Calculated properties

DFT-r2SCAN gives tetragonal Ni<sub>47</sub>Ge<sub>16</sub>Si in I4/mmm, No. 139 a magnetic moment of 0.00 μB/atom.

DFT-r2SCAN predicts that ScTa(PO4)2(SO4) in Cc has a magnetic moment of 0.00 μB/atom.

DFT-r2SCAN gives hexagonal ThRhGa in P-62m, No. 189 a magnetic moment of 0.00 μB/atom.

DFT-r2SCAN predicts that monoclinic Mg<sub>3</sub>Ti<sub>9</sub>O<sub>20</sub> in Cm, No. 8 has a magnetic moment of 0.06 μB/atom.